First-principles data

According to PBEsol, B3 BeSe has a hole conductivity effective mass (directional harmonic mean) of 0.350 mₑ and a highest Γ-point phonon frequency of the simulation cell of 610.2 cm-1.
At the PBE level, rhombohedral InAlGa2O6 (space group R3) (remark: doubtful) shows a hole conductivity effective mass (directional harmonic mean) of 1.661 mₑ.
According to LDA, InGaP2 (space group Amm2) has a hole conductivity effective mass (directional harmonic mean) of 0.151 mₑ.
At the r2SCAN level, monoclinic Pb10ZnCdTe12 (space group C2/m) (remark: doubtful) shows a hole conductivity effective mass (directional harmonic mean) of 0.235 mₑ.
At the LDA level, HgGaAlTe4 (space group C2) shows a hole conductivity effective mass (directional harmonic mean) of 0.196 mₑ.
At the LDA level, a 2D sheet of monoclinic Bi2Sb2SeTe5 (space group Pm) (3-layer-thick film) shows a hole conductivity effective mass (directional harmonic mean) of 0.886 mₑ.
At the PW91 level, rhombohedral AlInSc2O6 (space group R3) shows a hole conductivity effective mass (directional harmonic mean) of 1.820 mₑ and a mixing enthalpy with respect to R32 InScO3 and R32 AlScO3 of -7.591 meV atom⁻¹.
At the GLLB-SC level, a 2D sheet of orthorhombic SnO (space group Pmn21) (2-layer-thick film) shows a hole conductivity effective mass (directional harmonic mean) of 3.515 mₑ.
At the LDA level, orthorhombic Sn2SiGeO8 (space group Immm) shows a hole conductivity effective mass (directional harmonic mean) of 1.300 mₑ, a mixing enthalpy with respect to Cmmm SnGeO4 and Cmmm SnSiO4 of 3.114 meV atom⁻¹ and a highest Γ-point phonon frequency of the simulation cell of 816.1 cm-1.
At the rev-vdW-DF2 level, a 2D sheet of orthorhombic InOBr (space group Pmmn) (1 monolayer) shows a hole conductivity effective mass (directional harmonic mean) of 1.323 mₑ.
According to PBEsol, triclinic Cs3KTl4O4 (space group P1) (remark: doubtful) has a hole conductivity effective mass (directional harmonic mean) of 1.207 mₑ.
At the LDA level, a 2D sheet of orthorhombic SnGeSe2 (space group Pmc21) (3-layer-thick film) shows a hole conductivity effective mass (directional harmonic mean) of 0.253 mₑ.
According to r2SCAN, monoclinic ZnCd4S4Se (space group Cm) has a hole conductivity effective mass (directional harmonic mean) of 0.383 mₑ and a mixing enthalpy with respect to Imm2 Cd5S4Se and Imm2 Zn5S4Se of 10.79 meV atom⁻¹.
At the PBE level, Be2Zn3SeSTe3 (space group Pm) shows a hole conductivity effective mass (directional harmonic mean) of 0.278 mₑ and a mixing enthalpy with respect to Cm Be2Zn3Se2Te3 and Cm Be2Zn3S2Te3 of 0.717 meV atom⁻¹.
According to PBEsol, Al2ZrO5 (space group Cmcm) has a hole conductivity effective mass (directional harmonic mean) of 1.134 mₑ.
At the LDA level, triclinic YInSiGeO7 (space group P1) shows a hole conductivity effective mass (directional harmonic mean) of 1.624 mₑ and a mixing enthalpy with respect to C2 YInSi2O7 and C2 YInGe2O7 of 7.881 meV atom⁻¹.
At the LAK level, trigonal GeSnSi2O8 (space group P3) (remark: doubtful) shows a hole conductivity effective mass (directional harmonic mean) of 3.073 mₑ.
According to GLLB-SC, monoclinic SnPtS2Se2 (space group Pm) has a hole conductivity effective mass (directional harmonic mean) of 0.330 mₑ.
At the PBEsol level, TiGeSi2N4O2 (space group P1) (remark: doubtful) shows a hole conductivity effective mass (directional harmonic mean) of 1.772 mₑ.
According to GLLB-SC, monoclinic Sn3GeSi2N8 (space group Pm) (remark: doubtful) has a hole conductivity effective mass (directional harmonic mean) of 1.902 mₑ.
According to revPBE+D3(BJ), rhombohedral Ga2CS (space group R3m) has a hole conductivity effective mass (directional harmonic mean) of 0.295 mₑ.
According to r2SCAN+D3(BJ), a 2D sheet of trigonal ZrSSe (space group P3m1) (5-layer-thick film) has a hole conductivity effective mass (directional harmonic mean) of 0.246 mₑ.
According to PBE+D3(BJ), a 2D sheet of trigonal WSeTe (space group P-3m1) (2-layer-thick film) (remark: doubtful) has a hole conductivity effective mass (directional harmonic mean) of 0.598 mₑ.
At the PBEsol+D3 level, rhombohedral MgIn2Se4 (space group R-3m) (remark: doubtful: the gap is so narrow that the bands may be inverted) shows a hole conductivity effective mass (directional harmonic mean) of 1.395 mₑ.
At the r2SCAN+D3(BJ) level, a 2D sheet of hexagonal InTe (space group P63/mmc) (3-layer-thick film) shows a hole conductivity effective mass (directional harmonic mean) of 1.325 mₑ.
At the PBE level, trigonal Cd4MgHg3S4Se4 (space group P3m1) shows a hole conductivity effective mass (directional harmonic mean) of 0.146 mₑ.
At the r2SCAN level, orthorhombic ScNbO4 (space group Cmc21) (remark: doubtful) shows a hole conductivity effective mass (directional harmonic mean) of 2.439 mₑ.
According to PBE+rVV10L, monoclinic In2AlGaS2Se2 (space group Pm) has a hole conductivity effective mass (directional harmonic mean) of 0.290 mₑ.
According to LAK, monoclinic Sc2InAl3Mg3O12 (space group Cm) (remark: doubtful) has a hole conductivity effective mass (directional harmonic mean) of 2.430 mₑ.
According to r2SCAN, InGaAl2P4 (space group Pm) has a hole conductivity effective mass (directional harmonic mean) of 0.401 mₑ.
At the PBE+D3(BJ) level, a 2D sheet of rhombohedral WSSe (space group R3m) (3-layer-thick film) shows a hole conductivity effective mass (directional harmonic mean) of 0.899 mₑ.
According to r2SCAN, Mg2Hf2ZrTiO10 (space group Cm) (remark: doubtful) has a hole conductivity effective mass (directional harmonic mean) of 1.121 mₑ.